First-principles data

TiNbZn<sub>2</sub> [P4/mmm], +2% uniaxial deformation along [100], cell otherwise fixed by HSE12 → density of states within about 0.2 eV of the Fermi energy 0.425 states/eV per atom, Fermi-surface average of v<sub>F</sub> 5.700 10⁵ m/s, E<sub>strained</sub> − E<sub>unstrained</sub> 4.093 meV per atom, applied uniaxial stress (σ > 0 for tension) 4.148 GPa